Simulation summary

## LaAu2Sn2 [I4/mmm]
PBEsol results
volume: 24 A^3/atom